Computed values

hexagonal Mo2WSe2Te4 (P-6m2, hexagonal), P-for-Te substitution (PTe) (site 2 of 2), 1 of 16 replaced / DFT (PBEsol) (remark: doubtful) / total magnetic moment per cell 0.000 μ_B / maximum local spin moment 0.000 μ_B
cubic LuLiRb2Cl6 (Fm-3m, cubic), O-for-Cl substitution (OCl), 1 of 24 replaced / DFT (PBEsol) / total magnetic moment per cell 1 μ_B / maximum local spin moment 0.717 μ_B
orthorhombic Cs2Sb (Pnma, orthorhombic), neutral Cs vacancy (VCs) (11-fold site), 48 atoms per supercell / DFT (PBEsol) (remark: doubtful) / total magnetic moment per cell 0.457 μ_B
tetragonal ordered AlP0.4Sb0.6 (I-4m2, tetragonal), neutral antisite Al on the Sb sublattice (AlSb) (site 2 of 2), 50 atoms per supercell / r2SCAN meta-GGA / total magnetic moment per cell 2 μ_B / maximum local spin moment 0.347 μ_B
triclinic Ta2Bi4O11 (P-1, triclinic), Hf-for-Ta substitution (HfTa) (site 1 of 2), 1 of 4 replaced / BLYP / total magnetic moment per cell 0.999 μ_B / maximum local spin moment 0.168 μ_B
trigonal HgAcO6I (P312, trigonal), neutral H interstitial (H_{i}), 27 atoms per supercell / DFT (PBEsol) / total magnetic moment per cell 0.991 μ_B / maximum local spin moment 0.228 μ_B
paratellurite (TeO2), vanadium-for-Te substitution, 1 of 8 replaced / LDA+U / total magnetic moment per cell 1.002 μ_B / maximum local spin moment 0.954 μ_B
rhombohedral ordered Cd0.4Zn0.6O (R-3m, rhombohedral), Mn-for-Zn substitution (MnZn) (site 1 of 2), 1 of 12 replaced / HSE06 hybrid DFT / total magnetic moment per cell 5 μ_B / maximum local spin moment 4.453 μ_B